{"compound": "Bi4Re2O13", "space_group": "P-1", "method": "DD-r2SCANH with spin-orbit coupling", "calculated band gap [eV]": 4.40}
{"compound": "AlPd", "space_group": "P2₁3, #198", "method": "r2SCAN meta-GGA", "width of the hyperbolic range of photon energy [eV]": 0.00, "chroma C*": 12, "lightness L*": 75, "redness a*": 11, "yellowness b*": 4, "least plasma energy over polarisations [eV]": 4.23}
{"compound": "barium chloride hydroxide (Ba(OH)Cl)", "space_group": "P6₃mc, #186", "method": "r2SCAN meta-GGA", "electronic permittivity": 2.68}
{"compound": "Al₃Th₃Si", "space_group": "Imm2, #44", "method": "r2SCAN meta-GGA", "density [g/cm³]": 7.72, "energy above competing phases [meV/atom]": 47, "cohesive energy [eV/atom]": 5.27, "states at Fermi level [per eV per atom]": 0.62}
{"compound": "ThGeSe", "space_group": "I4/mmm, #139", "method": "DFT (PBEsol)", "phonon-limited resistivity at 300 K along the best direction [μΩ cm]": 20.73, "ratio of the highest to the lowest resistivity by direction": 4.47, "phonon-limited resistivity at 77 K by Ziman's formula [μΩ cm]": 5.81, "rise of the phonon-limited resistivity with temperature at 300 K [% per K]": 0.34, "Drude lifetime of the electrons at 300 K [fs]": 10.7, "plasma energy in PBEsol [eV]": 4.04}
{"compound": "Sn₄O₉P₂", "space_group": "I-4, #82", "method": "r2SCAN with independent particles and HSE06's gap, where absorption reaches 1 per μm", "remark": "by direct transitions alone, 0.18 eV above the indirect gap", "photon energy at which absorption reaches 1 per μm [eV]": 3.58}
{"compound": "PbPd₅Mg₂", "space_group": "P4/mmm, #123", "method": "r2SCAN meta-GGA", "energy of formation [eV/atom]": -0.51}
{"compound": "NaAgCl2", "space_group": "P4/mmm", "method": "HSE06+D3", "calculated band gap [eV]": 2.85}